When hexagonal Sc$_{6}$RuIn$_{2}$ in No. 189 is calculated with r²SCAN, the Sc 3d orbital occupancy per atom is 1.7, the centroid of the occupied Sc 3d PDOS (E$_{F}$ = 0) is -1.37 eV, the Ru 4d orbital occupancy per atom is 7.6, the centroid of the occupied Ru 4d PDOS (E$_{F}$ = 0) is -2.27 eV, the In 5s orbital occupancy per atom is 1.3 and the centroid of the occupied In 5s PDOS (E$_{F}$ = 0) is -5.69 eV.

We ran r2SCAN+rVV10 on monoclinic Na$_{3}$Ce$_{2}$YSe$_{6}$ in No. 12 and found that its Ce 5d orbital occupancy per atom is 1.8, its Ce 4f orbital occupancy per atom is 1.2, its centre of gravity of the occupied Ce 4f states with respect to the top of the valence band is -0.25 eV, its Y 4d orbital occupancy per atom is 1.7, its Se 4p orbital occupancy per atom is 4.8 and its centre of gravity of the occupied Se 4p states with respect to the top of the valence band is -2.83 eV.